Computed values

Q: What does r²SCAN give for an O atom (bonded to 2 In and 1 Ga; to 3 In and 1 Ga without the defect; 3.70 Å from the defect) at an O vacancy (charge +2; the missing O was bonded to 3 In and 1 Ga; nearest metals In at 2.2 Å, Ga at 2.4 Å, In at 2.4 Å, In at 2.6 Å and Ga at 3.4 Å) in amorphous form of InGaZnO4 (remark: such values missed their lab check; a learned potential made the glass)?
A: The electric quadrupole coupling constant C_Q of the O-17 nucleus is 4.73 MHz and the η (EFG) is 0.39.